Relaxed structures from a DFT study of Sn on Ga's site at the perfect screw dislocation in GaAs (F-43m)

They can include metastable forms and reference structures, such as a clean host or a free molecule. Learned potentials proposed many of the starting structures, and made any amorphous part.

The defect in the dipole's cell (As288Ga287Sn, charge +1), relaxed in r2SCAN:
576
Lattice="21.2493 -19.6576 2.0034 20.655 19.6576 -2.0062 0 0 16.0337" pbc="T T T"
Ga 30.106 10.239 -0.975
As 27.773 9.476 -0.757
Ga 13.839 6.885 -0.674
As 13.844 9.339 -0.743
As 25.461 6.189 -0.564
Ga 16.156 10.176 -0.594
Ga 23.122 10.264 -0.567
As 16.154 12.633 -0.557
Ga 25.429 13.561 -0.592
As 18.509 6.125 -0.503
Ga 20.817 6.968 -0.487
As 20.809 9.422 -0.528
As 23.114 12.72 -0.505
Ga 18.463 13.475 -0.47
Ga 18.537 3.673 -0.36
As 18.44 15.929 -0.322
Ga 20.741 16.785 -0.294
Ga 40.737 0.404 0.026
Ga 29.914 0.596 -0.013
As 20.664 19.234 -0.029
Ga 5.791 0.483 0.112
As 25.693 -3.66 0.39
Ga 14.122 -2.954 0.381
As 5.689 2.922 0.385
Ga 35.995 3.616 0.425
Ga 28.009 -2.836 0.474
As 33.678 2.744 0.588
Ga 8.005 3.693 0.621
As 11.853 -3.881 0.693
As 8.01 6.159 0.735
As 30.405 -6.953 0.843
Ga 11.812 -6.295 0.771
Ga 31.29 6.964 0.898
As 10.336 9.396 0.987
As 31.292 9.419 0.979
As 9.46 -6.965 1.118
Ga 10.33 6.934 1.066
Ga 32.714 -6.158 1.201
As 28.938 6.272 1.211
Ga 12.667 10.167 1.213
As 32.702 -3.667 1.292
As 12.727 2.783 1.331
Ga 28.929 3.857 1.289
Ga 26.612 10.285 1.293
As 15.017 6.089 1.376
Ga 24.296 7.004 1.449
As 17.324 9.378 1.428
As 24.294 9.458 1.422
As 26.615 12.745 1.364
Ga 14.982 13.446 1.433
Ga 7.041 -2.767 1.528
Ga 15.029 3.632 1.521
As 21.988 6.159 1.526
Ga 17.33 6.922 1.477
Ga 19.635 10.218 1.477
As 19.625 12.673 1.529
Ga 21.934 13.516 1.524
As 4.739 -3.638 1.586
Ga 35.037 -2.929 1.587
As 26.654 2.916 1.576
As 10.712 -0.569 1.66
As 19.708 2.852 1.681
Ga 22.006 3.705 1.665
As 21.9 15.968 1.682
As 34.891 -0.481 1.905
Ga 12.945 0.368 1.918
Ga 26.568 0.455 1.874
As 17.5 -0.453 2.024
As 24.317 -0.4 1.974
Ga 2.286 0.44 2.004
Ga 19.79 0.406 1.97
Ga 37.225 0.378 2.007
As 6.958 -0.332 2.095
As 20.011 -16.805 2.291
Ga 22.315 -15.952 2.307
As 22.192 -3.693 2.289
Ga 17.569 -2.903 2.275
Ga 24.49 -2.841 2.327
As 22.286 -13.498 2.444
As 19.921 -6.988 2.443
Ga 22.23 -6.147 2.448
As 15.269 -3.751 2.403
As 37.173 2.817 2.383
Ga 4.536 3.729 2.407
Ga 17.632 -12.74 2.489
Ga 24.598 -12.664 2.518
As 17.621 -10.283 2.541
As 24.593 -10.205 2.549
Ga 19.935 -9.444 2.492
Ga 15.281 -6.204 2.538
As 15.313 -13.579 2.586
As 26.909 -6.91 2.611
As 29.268 -3.638 2.623
Ga 10.611 -2.914 2.612
Ga 26.907 -9.368 2.683
As 9.176 3.011 2.723
Ga 32.518 3.668 2.729
Ga 12.969 -9.472 2.756
As 12.97 -7.024 2.772
Ga 29.242 -6.117 2.792
Sn 30.054 0.561 2.816
As 32.485 6.123 2.831
Ga 30.111 10.252 3.038
Ga 9.076 0.607 3.068
As 11.523 6.105 3.138
As 33.921 -7.037 3.202
Ga 8.288 -6.098 3.188
Ga 11.524 3.637 3.231
As 30.142 3.115 3.267
Ga 13.841 6.913 3.337
Ga 27.774 7.019 3.277
As 13.832 9.375 3.269
As 27.782 9.471 3.27
As 8.314 -3.628 3.362
Ga 31.575 -2.978 3.374
As 25.463 6.193 3.448
Ga 16.152 10.188 3.414
Ga 23.118 10.256 3.442
Ga 25.425 13.552 3.409
As 18.502 6.114 3.504
Ga 20.811 6.96 3.52
As 20.806 9.415 3.479
As 16.145 12.645 3.451
As 23.112 12.711 3.501
Ga 18.456 13.484 3.54
As 36.222 -3.755 3.572
Ga 3.545 -2.832 3.649
As 16.216 2.81 3.585
Ga 18.525 3.658 3.649
Ga 25.476 3.743 3.568
Ga 38.525 -2.904 3.699
As 23.179 2.891 3.688
As 18.427 15.94 3.689
Ga 20.729 16.792 3.719
As 38.457 -0.453 3.95
As 27.81 -0.382 3.885
As 3.387 -0.394 3.991
As 20.955 -0.423 3.997
Ga 16.261 0.372 3.967
Ga 23.228 0.444 3.967
Ga 40.752 0.404 4.002
As 20.639 19.241 3.994
As 13.935 -0.483 4.069
Ga 5.655 0.439 4.075
Ga 33.939 0.385 4.064
As 23.482 -16.77 4.287
Ga 18.833 -15.996 4.326
As 18.736 -3.726 4.294
Ga 21.033 -2.872 4.265
Ga 18.762 -6.179 4.441
As 25.678 -3.651 4.398
Ga 14.077 -2.927 4.389
As 31.744 -0.642 4.399
As 5.711 2.907 4.395
As 18.803 -13.541 4.472
As 25.762 -13.475 4.529
Ga 21.116 -12.698 4.457
As 21.104 -10.241 4.499
Ga 23.419 -9.404 4.536
As 16.454 -7.018 4.528
As 23.406 -6.946 4.478
Ga 27.987 -2.824 4.471
Ga 35.997 3.639 4.453
Ga 14.158 -12.75 4.638
Ga 16.462 -9.471 4.563
Ga 25.72 -6.112 4.57
As 33.686 2.792 4.639
Ga 28.076 -12.659 4.701
As 14.149 -10.302 4.71
As 28.076 -10.206 4.709
As 11.744 -3.662 4.679
Ga 7.998 3.83 4.681
Ga 11.759 -6.145 4.772
As 7.988 6.252 4.759
Ga 30.402 -9.435 4.94
As 30.412 -6.978 4.86
Ga 31.284 6.947 4.908
As 10.34 9.407 4.998
As 31.288 9.405 4.983
As 9.451 -6.944 5.136
Ga 10.334 6.948 5.073
Ga 32.767 -6.323 5.209
As 28.959 6.176 5.241
As 32.815 -3.906 5.303
Ga 12.667 10.171 5.258
Ga 26.6 10.294 5.299
As 12.72 2.733 5.369
Ga 28.933 3.719 5.395
As 15.012 6.071 5.38
As 17.322 9.375 5.431
As 24.289 9.453 5.431
As 26.599 12.744 5.375
Ga 7.06 -2.81 5.501
Ga 15.026 3.607 5.537
As 21.982 6.16 5.533
Ga 17.325 6.916 5.484
Ga 24.29 6.998 5.461
Ga 19.636 10.218 5.483
As 19.629 12.675 5.531
Ga 14.984 13.441 5.456
Ga 21.941 13.521 5.528
As 4.746 -3.654 5.585
Ga 35.083 -2.959 5.597
As 26.628 2.928 5.592
Ga 9.04 0.554 5.673
As 19.706 2.852 5.686
Ga 22.006 3.708 5.67
As 21.912 15.976 5.683
As 35.153 -0.506 5.947
Ga 19.774 0.403 5.946
Ga 26.716 0.496 5.897
As 17.495 -0.461 5.97
As 6.832 -0.39 6.025
As 24.424 -0.383 5.988
Ga 2.28 0.44 6.049
Ga 37.395 0.38 6.024
Ga 12.849 0.327 6.132
As 20.01 -16.807 6.294
Ga 22.313 -15.959 6.31
As 22.205 -3.683 6.306
Ga 17.559 -2.908 6.269
Ga 24.505 -2.827 6.349
As 15.261 -3.761 6.384
As 37.201 2.814 6.387
Ga 4.533 3.728 6.389
As 22.288 -13.505 6.45
Ga 17.636 -12.73 6.502
Ga 24.599 -12.666 6.528
Ga 19.939 -9.437 6.504
As 19.927 -6.981 6.457
Ga 15.277 -6.213 6.533
Ga 22.237 -6.14 6.46
As 15.32 -13.563 6.609
As 17.625 -10.275 6.556
As 24.588 -10.211 6.556
As 26.898 -6.935 6.613
As 29.224 -3.666 6.606
Ga 12.963 -9.478 6.731
Ga 26.907 -9.394 6.685
As 12.959 -7.026 6.719
As 9.171 2.866 6.655
Ga 29.219 -6.128 6.791
Ga 10.609 -3.015 6.826
Ga 32.438 3.65 6.786
As 32.462 6.111 6.849
As 31.661 -0.606 6.971
Ga 30.105 10.238 7.044
As 10.695 -0.591 7.083
As 11.508 6.098 7.141
Ga 8.267 -6.105 7.209
Ga 31.564 -3.039 7.185
Ga 11.479 3.636 7.206
As 33.918 -7.035 7.278
As 30.131 2.872 7.342
Ga 13.839 6.883 7.343
Ga 27.765 7.03 7.255
As 13.845 9.336 7.276
As 27.773 9.473 7.262
As 8.271 -3.65 7.402
Ga 16.156 10.175 7.423
Ga 23.121 10.265 7.45
Ga 25.428 13.562 7.424
As 18.508 6.125 7.513
As 25.461 6.187 7.455
Ga 20.816 6.968 7.53
As 20.808 9.423 7.489
As 16.155 12.631 7.46
As 23.113 12.72 7.511
Ga 18.464 13.475 7.547
As 36.219 -3.762 7.611
Ga 3.561 -2.824 7.65
As 16.239 2.816 7.601
Ga 25.469 3.735 7.609
Ga 38.519 -2.908 7.724
As 23.169 2.89 7.695
Ga 18.536 3.673 7.656
As 18.441 15.929 7.696
Ga 20.741 16.785 7.723
Ga 33.824 0.333 7.874
Ga 23.216 0.44 7.944
As 38.46 -0.46 8.023
As 3.487 -0.381 8.004
As 20.925 -0.419 7.991
As 27.786 -0.392 7.969
Ga 16.424 0.38 7.97
Ga 40.741 0.404 8.043
As 20.666 19.234 7.988
As 14.185 -0.505 8.056
Ga 5.791 0.483 8.128
As 23.475 -16.768 8.299
Ga 18.845 -15.986 8.336
As 18.719 -3.721 8.299
Ga 21.018 -2.868 8.268
Ga 29.985 0.563 8.332
Ga 18.751 -6.176 8.449
As 25.694 -3.66 8.409
Ga 14.121 -2.954 8.398
As 5.689 2.922 8.402
Ga 35.989 3.615 8.446
As 18.812 -13.535 8.48
As 25.765 -13.474 8.541
Ga 21.122 -12.695 8.463
As 21.109 -10.241 8.506
Ga 23.421 -9.404 8.546
As 16.44 -7.014 8.538
As 23.409 -6.949 8.488
Ga 28.005 -2.817 8.498
Ga 16.449 -9.47 8.573
Ga 25.723 -6.116 8.577
As 33.679 2.739 8.618
Ga 8.005 3.693 8.638
Ga 14.136 -12.742 8.651
Ga 28.072 -12.636 8.746
As 14.126 -10.281 8.719
As 28.076 -10.186 8.735
As 11.853 -3.882 8.71
Ga 11.811 -6.296 8.789
As 8.01 6.159 8.752
As 30.405 -6.955 8.863
Ga 31.285 6.963 8.919
Ga 30.41 -9.421 8.953
As 10.336 9.395 9.004
As 31.291 9.418 8.997
As 9.459 -6.966 9.136
Ga 10.33 6.934 9.083
Ga 32.715 -6.164 9.225
As 28.939 6.26 9.232
Ga 12.667 10.164 9.232
As 32.705 -3.679 9.323
As 12.726 2.783 9.348
Ga 28.945 3.84 9.312
Ga 26.611 10.288 9.309
As 15.017 6.089 9.394
As 17.324 9.378 9.445
As 24.293 9.459 9.438
As 26.614 12.747 9.38
Ga 7.04 -2.766 9.544
Ga 15.029 3.631 9.538
As 21.986 6.159 9.542
Ga 17.33 6.922 9.494
Ga 24.295 7.005 9.465
Ga 19.636 10.218 9.494
As 19.625 12.673 9.546
Ga 14.983 13.444 9.451
Ga 21.934 13.516 9.541
As 4.739 -3.637 9.602
Ga 35.037 -2.932 9.606
As 26.659 2.91 9.595
As 10.711 -0.568 9.675
As 19.705 2.852 9.697
Ga 22.004 3.705 9.682
As 21.9 15.968 9.699
As 34.906 -0.485 9.927
Ga 12.944 0.368 9.934
Ga 26.598 0.443 9.912
As 17.497 -0.453 10.04
As 24.334 -0.396 9.997
Ga 2.288 0.44 10.021
Ga 19.787 0.406 9.985
Ga 37.231 0.377 10.025
As 6.958 -0.332 10.112
As 20.012 -16.805 10.308
Ga 22.315 -15.951 10.324
As 22.192 -3.692 10.306
Ga 17.568 -2.903 10.292
Ga 24.489 -2.837 10.344
As 15.268 -3.752 10.42
As 37.176 2.817 10.4
Ga 4.537 3.73 10.424
As 22.286 -13.498 10.461
Ga 17.63 -12.74 10.507
Ga 24.598 -12.663 10.535
Ga 19.934 -9.444 10.509
As 19.921 -6.988 10.46
Ga 22.23 -6.146 10.465
As 15.313 -13.581 10.605
As 17.621 -10.283 10.559
As 24.593 -10.205 10.566
As 26.909 -6.908 10.626
Ga 15.28 -6.204 10.555
As 29.266 -3.632 10.633
Ga 10.611 -2.913 10.629
Ga 26.906 -9.366 10.699
As 9.176 3.011 10.74
Ga 12.967 -9.473 10.774
As 12.969 -7.025 10.789
Ga 29.239 -6.106 10.807
Ga 32.479 3.648 10.752
As 32.478 6.11 10.847
Ga 30.017 0.614 10.937
Ga 9.076 0.607 11.085
Ga 30.11 10.254 11.053
As 33.922 -7.041 11.222
Ga 8.288 -6.096 11.204
Ga 11.524 3.638 11.248
As 11.523 6.105 11.155
As 30.13 3.019 11.266
Ga 27.772 7.024 11.285
As 13.833 9.374 11.288
As 27.78 9.475 11.284
As 8.314 -3.627 11.379
Ga 31.565 -2.929 11.379
Ga 13.841 6.913 11.355
Ga 16.152 10.187 11.431
Ga 25.425 13.553 11.425
As 18.501 6.114 11.521
As 25.462 6.195 11.462
Ga 20.811 6.96 11.536
As 20.806 9.415 11.496
Ga 23.118 10.257 11.459
As 16.145 12.644 11.468
As 23.112 12.711 11.518
As 36.223 -3.757 11.591
As 16.216 2.81 11.602
Ga 25.476 3.744 11.575
Ga 18.457 13.483 11.557
Ga 38.525 -2.906 11.717
Ga 3.545 -2.832 11.666
As 23.178 2.893 11.703
Ga 18.524 3.659 11.666
As 18.427 15.939 11.707
Ga 20.729 16.792 11.737
As 27.903 -0.337 11.893
As 38.461 -0.454 11.967
As 3.388 -0.393 12.008
As 20.95 -0.423 12.012
Ga 16.259 0.372 11.983
Ga 23.221 0.445 11.975
Ga 40.755 0.404 12.02
As 20.639 19.24 12.013
As 13.933 -0.483 12.085
Ga 5.655 0.439 12.093
Ga 33.915 0.373 12.068
As 23.483 -16.77 12.304
Ga 18.834 -15.995 12.343
As 18.735 -3.726 12.31
Ga 21.032 -2.872 12.28
As 31.68 -0.572 12.308
As 25.686 -3.642 12.41
Ga 14.077 -2.926 12.405
As 5.711 2.907 12.412
As 18.804 -13.54 12.489
As 25.763 -13.474 12.546
Ga 21.117 -12.696 12.474
As 21.106 -10.24 12.515
As 16.453 -7.02 12.545
As 23.409 -6.943 12.494
Ga 18.761 -6.18 12.458
Ga 27.984 -2.773 12.462
Ga 35.998 3.641 12.467
Ga 16.459 -9.473 12.58
Ga 23.42 -9.401 12.553
Ga 25.724 -6.103 12.584
As 33.691 2.789 12.644
Ga 14.15 -12.757 12.654
Ga 28.076 -12.658 12.718
As 14.147 -10.307 12.727
As 28.076 -10.205 12.726
As 11.744 -3.661 12.695
Ga 7.999 3.831 12.698
Ga 11.759 -6.144 12.789
As 7.988 6.253 12.776
As 30.411 -6.974 12.873
Ga 31.283 6.95 12.915
Ga 30.402 -9.431 12.956
As 10.339 9.409 13.013
As 31.288 9.407 12.998
Ga 10.334 6.95 13.089
As 9.451 -6.942 13.152
Ga 32.763 -6.308 13.219
As 28.957 6.186 13.247
As 32.806 -3.89 13.3
Ga 28.935 3.73 13.338
Ga 12.666 10.176 13.273
Ga 26.6 10.296 13.314
As 12.72 2.733 13.386
As 15.012 6.071 13.398
As 17.323 9.375 13.448
As 24.29 9.454 13.447
As 26.599 12.746 13.392
Ga 7.061 -2.809 13.518
As 21.982 6.161 13.549
Ga 17.326 6.916 13.502
Ga 24.29 6.999 13.474
Ga 19.636 10.217 13.5
As 19.63 12.674 13.549
Ga 14.983 13.443 13.472
Ga 21.941 13.52 13.546
As 4.746 -3.653 13.602
Ga 35.076 -2.96 13.611
As 26.632 2.933 13.597
Ga 15.027 3.607 13.554
Ga 9.041 0.554 13.69
As 19.706 2.853 13.702
Ga 22.006 3.709 13.684
As 21.912 15.976 13.7
Ga 26.701 0.494 13.845
As 35.146 -0.506 13.95
As 17.493 -0.461 13.987
As 6.832 -0.389 14.042
As 24.414 -0.382 13.995
Ga 19.771 0.404 13.96
Ga 37.39 0.38 14.037
Ga 12.849 0.328 14.15
Ga 2.28 0.44 14.067
As 20.011 -16.807 14.311
Ga 22.314 -15.959 14.327
As 22.205 -3.683 14.322
Ga 17.558 -2.908 14.286
As 15.261 -3.76 14.4
Ga 24.505 -2.825 14.357
As 37.202 2.814 14.401
Ga 4.533 3.728 14.406
As 22.289 -13.504 14.467
Ga 17.636 -12.729 14.518
Ga 24.6 -12.665 14.544
Ga 19.939 -9.436 14.521
As 19.928 -6.98 14.473
Ga 15.277 -6.213 14.55
Ga 22.238 -6.139 14.476
As 15.321 -13.562 14.624
As 17.626 -10.274 14.572
As 24.589 -10.21 14.573
As 26.898 -6.933 14.628
As 29.218 -3.664 14.606
Ga 12.962 -9.477 14.747
Ga 26.907 -9.392 14.701
As 12.96 -7.025 14.736
As 9.171 2.867 14.672
Ga 29.218 -6.126 14.803
Ga 10.609 -3.014 14.843
Ga 32.465 3.657 14.771
As 31.681 -0.611 14.874
As 32.463 6.116 14.859
As 10.695 -0.59 15.101
Ga 8.267 -6.104 15.225
Ga 31.549 -3.039 15.181
Ga 11.479 3.636 15.223
As 11.508 6.099 15.158
As 33.916 -7.027 15.288
As 30.124 2.942 15.328
Ga 27.764 7.034 15.262
As 8.271 -3.649 15.419
As 36.217 -3.76 15.626
As 16.24 2.816 15.618
Ga 25.471 3.738 15.61
Ga 38.517 -2.908 15.74
Ga 3.561 -2.824 15.667
As 23.17 2.893 15.709
Ga 33.823 0.341 15.872
Ga 23.209 0.444 15.95
As 38.454 -0.46 16.038
As 3.487 -0.381 16.021
As 20.921 -0.419 16.005
As 27.733 -0.411 15.955
Ga 16.425 0.381 15.987
As 14.186 -0.505 16.073
As 23.476 -16.767 16.316
As 18.72 -3.72 16.316
Ga 21.019 -2.867 16.284
Ga 18.846 -15.985 16.352
As 18.812 -13.535 16.496
Ga 21.123 -12.695 16.48
As 21.109 -10.241 16.523
As 23.41 -6.948 16.504
Ga 18.752 -6.175 16.465
As 25.765 -13.473 16.557
Ga 16.45 -9.469 16.589
Ga 23.422 -9.404 16.562
As 16.44 -7.013 16.554
Ga 25.724 -6.118 16.593
Ga 14.138 -12.739 16.665
As 14.127 -10.279 16.735
Ga 28.072 -12.636 16.762
As 28.077 -10.185 16.751
Ga 30.41 -9.42 16.969
